Calculated properties

When the recoil ejection of SiH from the surface of dimerized Si0.5Ge0.5(100) (2×1) with one H adsorbed on every dimer atom (kick 25° from the outward normal at a random open azimuth to the group SiH as a whole, which has 3 Si-Ge bonds to the surface and whose Si lies 1.47 Å below the highest atom, 1.22 nm² cell at 0 K, one trajectory after a recoil of 8.095 eV) is calculated with r²SCAN molecular dynamics, the SiH kinetic energy perpendicular to the surface at 138.88 fs is 0.23 eV and the SiH kinetic energy perpendicular to the surface at 178.57 fs is 0.19 eV.
When the recoil ejection of SiH from the surface of Si(110) surface with every top-layer atom capped by a single H (kick 50° from the outward normal at a random open azimuth to the group SiH as a whole, which has 3 Si-Si bonds to the surface and whose Si lies 1.22 Å below the highest atom, 1.25 nm² cell at 0 K, one trajectory after a recoil of 12.64 eV) is calculated with r²SCAN molecular dynamics, the SiH kinetic energy perpendicular to the surface at 91.21 fs is 0.59 eV, the SiH kinetic energy perpendicular to the surface at 120.83 fs is 0.35 eV and the SiH kinetic energy perpendicular to the surface at 155.54 fs is 0.29 eV.